First-principles data

crystal  symmetry  case  functional  density of states within about 0.4 eV of the Fermi level [states/eV per atom]  energy relative to the unstrained cell [meV/atom]  uniaxial stress, positive in tension [GPa]
Mo1 S8 Sn2 Zr1  C2/m  +2.4% uniaxial strain along [100]  DFT (PBEsol)  0.468  2.420  1.585